First-principles data

zinc-blende gallium arsenide, interstitial Ti atom, charge +2, spin 1, about C3v symmetry, nucleus: As with 4 Ga at 2.48 to 2.52 Å and 1 Ti at 2.87 Å, 2.87 Å from the atom with the most spin, mean of 3 alike by DD-PBE0 on HSE06 geometries (remark: the isotropic part lacks core polarization) => A_iso(⁷⁵As) 2.50 MHz, axial hyperfine interaction parameter b for ⁷⁵As (where A∥ = a + 2b) 11.6 MHz